DFT results

Task: estimate the r²SCAN+rVV10 result for tetragonal BiLaLiSn (P4/nmm).
Answer: magnetic moment 0.00 μB/atom

In the lab, S2Ta (P-3m1) shows a density of 7.16 g/cm³ (1s, x-ray).
Task: estimate the rev-vdW-DF2 result for 1T-S2Ta.
Answer: density 7.08 g/cm³, energy above competing phases 20 meV/atom and states at Fermi level 0.50 per eV per atom